Simulation summary

Calculations on Mo substituting for Si at the coincidence interface of tetragonal MoSi2(110) with Ti(0001) (one antisite atom per 0.71 nm², matched at 4:9 surface cells, rotated by 0.1°, Ti strained by 2.8% and 2.5%) with r²SCAN (remark: not checked against measurements; an idealized interface, with no sites tried inside the Ti; a lower, rearranged form isn't counted; the conductor would break within itself first) yield an E_seg,FS (antisite, bulk MoSi2 substitutional site to MoSi2 fracture surface, negative if bound) of -3.01 eV.
Calculations on P in place of Mo at the MoSi2(110) (tetragonal) / TiN(111) (Ti-terminated) coincidence interface (one solute atom per 0.71 nm², matched at 4:9 surface cells, rotated by 0.1°, TiN strained by 0.9% and 0.6%) with r²SCAN (remark: not checked against measurements; an idealized interface, with no sites tried inside the TiN; the conductor would break within itself first) yield a ΔE_seg (substitutional site in bulk MoSi2 → TiN fracture surface, < 0 if bound) of -6.54 eV.
With r²SCAN, we obtain for S substituting for Si at the coincidence interface of tetragonal MoSi2(110) with Si-terminated 3C-SiC(111) (one solute atom per 0.71 nm², matched at 4:9 surface cells, rotated by 0.1°, SiC strained by -2% and -2.3%) (remark: not checked against measurements; an idealized interface, with no sites tried inside the SiC) a free-surface segregation energy from a substitutional site in bulk MoSi2 (negative if bound), solute on the MoSi2 fracture surface of -2.59 eV.
With r²SCAN, we obtain for Mo substituting for Si at the tetragonal MoSi2(110)/Ta-terminated WC-type TaN(0001) coincidence interface (one antisite atom per 0.71 nm², matched at 4:9 surface cells, rotated by 0.1°, TaN strained by 2.8% and 2.5%) (remark: not checked against measurements; an idealized interface, with no sites tried inside the TaN; the host has moments that may be an artifact; the conductor would break within itself first) an E_seg,FS (antisite, bulk MoSi2 substitutional site to MoSi2 fracture surface, negative if bound) of -3.05 eV.
With r²SCAN, we obtain for Si substituting for Mo at the coincidence interface of tetragonal MoSi2(110) with N-terminated wurtzite AlN(000-1) (one antisite atom per 0.71 nm², matched at 4:9 surface cells, rotated by 0.1°, AlN strained by -2.8% and -3.1%) (remark: not checked against measurements; an idealized interface, with no sites tried inside the AlN; the conductor would break within itself first; the fracture surfaces are metastable; includes a transfer of charge that parted faces wouldn't have) a free-surface segregation energy from a substitutional site in bulk MoSi2 (negative if bound) (antisite atom on the AlN fracture surface) of -10.20 eV.
Calculations on Sb substituting for Si at the coincidence interface of tetragonal MoSi2(110) with β-Si3N4(0001) (one solute atom per 0.53 nm², matched at 3:1 surface cells, rotated by 29.9°, Si3N4 strained by 3.1% and 2.8%) with r²SCAN (remark: not checked against measurements; an idealized interface, with no sites tried inside the Si3N4; the fracture surfaces are metastable) yield a free-surface segregation energy from a substitutional site in bulk MoSi2 (negative if bound), solute on the MoSi2 fracture surface of -2.39 eV.
With r²SCAN, we obtain for Mo substituting for Si at the coincidence interface of tetragonal MoSi2(110) with bcc Ta(110) (one antisite atom per 1.06 nm², matched at 3:7 surface cells, rotated by 24.7°, Ta strained by 1.4% and -3.1%) (remark: not checked against measurements; an idealized interface, with no sites tried inside the Ta; the conductor would break within itself first) an E_seg,FS (antisite, bulk MoSi2 substitutional site to MoSi2 fracture surface, negative if bound) of -3.02 eV.